Calculated properties

1. Bi₂MgSnO₆ (P2₁/c, monoclinic): DFT-r2SCAN elastic constant C11 239 GPa, elastic constant C12 98.2 GPa, elastic constant C13 106 GPa, elastic constant C22 220 GPa, elastic constant C23 110 GPa, elastic constant C33 226 GPa
2. Zr₅Sb₃O (P6₃/mcm, hexagonal): DFT-r2SCAN elastic constant C11 213 GPa, elastic constant C12 110 GPa, elastic constant C13 85.9 GPa, elastic constant C33 202 GPa, elastic constant C44 57.2 GPa
3. C₄H₁₂O₁₀Sr (P-1, triclinic): r2SCAN+rVV10 elastic constant C44 10.7 GPa, elastic constant C55 17.3 GPa, elastic constant C66 6.0 GPa, elastic constant C14 -0.6 GPa, elastic constant C15 12.0 GPa, elastic constant C16 1.0 GPa
4. Mg₂InNbO₆ (R3, rhombohedral): DFT-r2SCAN elastic constant C15 -5.5 GPa
5. SrCuZnGa (R3m): DFT-r2SCAN elastic constant C11 127 GPa, elastic constant C12 43.1 GPa, elastic constant C13 19.1 GPa, elastic constant C33 87.2 GPa, elastic constant C44 11.9 GPa, elastic constant C14 2.7 GPa
6. CaScZn₄ (Pmmm, orthorhombic): DFT-r2SCAN elastic constant C11 77.0 GPa, elastic constant C12 35.4 GPa, elastic constant C13 38.3 GPa, elastic constant C22 155 GPa, elastic constant C23 41.0 GPa, elastic constant C33 139 GPa
7. CaMn2AsN (Cmcm): DFT-r2SCAN elastic constant C44 73.3 GPa, elastic constant C55 55.5 GPa, elastic constant C66 40.7 GPa
8. Ni₄CuSb (C2/m, monoclinic): DFT-r2SCAN elastic constant C11 284 GPa, elastic constant C12 161 GPa, elastic constant C13 139 GPa, elastic constant C22 248 GPa, elastic constant C23 152 GPa, elastic constant C33 256 GPa
9. double perovskite Ca₂ScSbO₆: DFT-r2SCAN elastic constant C44 103 GPa, elastic constant C55 88.0 GPa, elastic constant C66 98.9 GPa, elastic constant C15 -0.6 GPa, elastic constant C25 3.0 GPa, elastic constant C35 -5.4 GPa
10. Ca₂AgN (Cmcm, orthorhombic): DFT-r2SCAN elastic constant C44 34.2 GPa, elastic constant C55 32.0 GPa, elastic constant C66 28.1 GPa
11. C₄H₉N₄Sb (P-1, triclinic): r2SCAN+rVV10 elastic constant C11 12.7 GPa, elastic constant C12 8.0 GPa, elastic constant C13 8.9 GPa, elastic constant C22 19.4 GPa, elastic constant C23 9.0 GPa, elastic constant C33 15.3 GPa
12. Ta₂Co₃Ir₃ (Pmmm, orthorhombic): DFT-r2SCAN elastic constant C44 179 GPa, elastic constant C55 186 GPa, elastic constant C66 207 GPa
13. Ba₂Cu₂Te₂S (C2/m, monoclinic): r2SCAN+rVV10 elastic constant C46 2.6 GPa
14. Sm₄MgRh (F-43m, cubic): DFT-r2SCAN elastic constant C11 82.3 GPa, elastic constant C12 37.5 GPa, elastic constant C44 25.5 GPa
15. La₂Rh₃IrGa₄ (P-4m2, tetragonal): DFT-r2SCAN elastic constant C11 181 GPa, elastic constant C12 101 GPa, elastic constant C13 78.1 GPa, elastic constant C33 157 GPa, elastic constant C44 48.2 GPa, elastic constant C66 73.0 GPa
16. ScTiAu₄Al₂ (P4/mmm, tetragonal): DFT-r2SCAN elastic constant C11 203 GPa, elastic constant C12 88.2 GPa, elastic constant C13 133 GPa, elastic constant C33 159 GPa, elastic constant C44 57.7 GPa, elastic constant C66 12.1 GPa